Simulation summary

Q: What does PBEsol give for the (101) surface of SrNi2Ge2 (space group I4/mmm) (11.5 Å film)?
A: The N(E) within ~0.2 eV of EF is 0.663 states/eV per atom.

Task: estimate the PBE result for the (11-20) surface of TaP (space group P-6m2) (10.0 Å film).
Answer: N(E) within ~0.2 eV of EF 0.509 states/eV per atom

Task: estimate the PBEsol result for the (100) surface of BaSi (space group Cmcm) (5.0 Å film).
Answer: N(E) within ~0.2 eV of EF 1.081 states/eV per atom

Task: estimate the PBEsol result for mitrofanovite Pt3Te4.
Answer: N(E) within ~0.2 eV of EF 0.337 states/eV per atom

Q: What does PBEsol give for NiAg (space group Pm-3m) (remark: doubtful)?
A: The N(E) within ~0.2 eV of EF is 1.192 states/eV per atom and the spin polarization near EF is -52.46 %.

Task: estimate the r2SCAN result for SiC (space group Ama2).
Answer: N(E) within ~0.2 eV of EF 0.180 states/eV per atom

Task: estimate the PBE result for the (110) surface of WMoN (space group Imma) (5.9 Å film).
Answer: N(E) within ~0.2 eV of EF 0.892 states/eV per atom

Q: What does r2SCAN give for the (10-10) surface of Co2PtSi6 (space group P-3m1) (13.2 Å film) (remark: doubtful)?
A: The N(E) within ~0.2 eV of EF is 0.365 states/eV per atom.

Q: What does r2SCAN+rVV10 give for Hf2Zr2C3N (space group R-3m)?
A: The N(E) within ~0.2 eV of EF is 0.138 states/eV per atom.

Task: estimate the PBE result for CuAs2 (space group Pnnm).
Answer: N(E) within ~0.2 eV of EF 0.432 states/eV per atom

Task: estimate the LDA result for the (0001) surface of Mo2P2O (space group R-3m) (12.4 Å film).
Answer: N(E) within ~0.2 eV of EF 0.783 states/eV per atom

Task: estimate the AM05 result for the (001) surface of CoNiSi2 (space group P2_1) (8.8 Å film).
Answer: N(E) within ~0.2 eV of EF 0.488 states/eV per atom

Task: estimate the PBE result for the (001) surface of Ta2CrSi6 (space group C222) (19.4 Å film) (remark: doubtful).
Answer: N(E) within ~0.2 eV of EF 0.509 states/eV per atom

Task: estimate the PBE result for the (010) surface of FeNiB2 (space group P2_1/m) (9.0 Å film) (remark: doubtful).
Answer: N(E) within ~0.2 eV of EF 0.476 states/eV per atom

Q: What does PBEsol give for the (010) surface of W2GeSi3 (space group Amm2) (6.9 Å film)?
A: The N(E) within ~0.2 eV of EF is 0.681 states/eV per atom.

Q: What does BLYP give for the (100) surface of Sr2CuO3 (space group Immm) (7.1 Å film)?
A: The N(E) within ~0.2 eV of EF is 0.170 states/eV per atom.